{"compound": "monoclinic HfO2", "space_group": "P21/c", "system": "N on O's site next to Sn on Hf's site, charge 0, spin 1/2, on the O site with 3 Hf at a mean 2.08 Å, about C1 symmetry", "method": "HSE06", "remark": "this charge is never the stable one", "net spin on all the Hf atoms [electrons]": -0.01, "net spin on all the N atoms [electrons]": 0.89, "net spin on all the O atoms [electrons]": 0.12, "net spin on all the Sn atoms [electrons]": 0.00}
{"compound": "ZrHfO4", "space_group": "Pc, monoclinic", "system": "Ta_Hf-Sr_Hf, polar orthorhombic phase, Hf and Zr in alternate (001) planes, charge -2, spin 1/2, about C1 symmetry", "method": "DD-PBE0 on HSE06 geometries", "net spin on all the Hf atoms [electrons]": 0.01, "net spin on all the O atoms [electrons]": 0.23, "net spin on all the Sr atoms [electrons]": 0.00, "net spin on all the Ta atoms [electrons]": 0.67, "net spin on all the Zr atoms [electrons]": 0.08}
{"compound": "zircon-type HfSiO4", "system": "Ti_Hf defect, charge -1, spin 1/2, about D2d symmetry", "method": "DD-PBE0 on HSE06 geometries", "net spin on all the Hf atoms [electrons]": 0.00, "net spin on all the O atoms [electrons]": 0.07, "net spin on all the Si atoms [electrons]": 0.01, "net spin on all the Ti atoms [electrons]": 0.92}